{"formula": "(31-40) grain boundary in Ru with interstitial S at site 1 and substitutional S at the tight site", "xc": "PET-MAD (a learned potential)", "ΔE_seg per defect [eV]": -1.03, "boundary energy γ [J m-2]": 0.76, "grain boundary expansion [Å]": 0.745}
{"formula": "a Σ5(210) grain boundary in Cu with S in hole 1 and its roomy atom taken out and its tight atom taken out, in a 3-fold cell", "xc": "PET-MAD (a learned potential)", "ΔE_seg per defect [eV]": -1.00, "grain boundary expansion [Å]": 0.659}
{"formula": "Σ3(111) copper grain boundary with carbon segregated to interstitial site 1", "xc": "PET-MAD (a learned potential)", "ΔE_seg per defect [eV]": 0.878, "boundary energy γ [J m-2]": 2.57, "grain boundary expansion [Å]": 0.975}
{"formula": "(10-11) grain boundary in ruthenium with carbon replacing the host atom at the compressed site", "xc": "PET-MAD (a learned potential)", "ΔE_seg per defect [eV]": 0.0304, "boundary energy γ [J m-2]": 0.435, "grain boundary expansion [Å]": 0.546}
{"formula": "Σ3(111) GB in Mo with S segregated to the small-volume substitutional site", "xc": "r2SCAN", "ΔE_seg per defect [eV]": -2.64, "boundary energy γ [J m-2]": -0.391, "grain boundary expansion [Å]": 0.950, "specific GB resistivity γ [fΩ m²]": 1.262}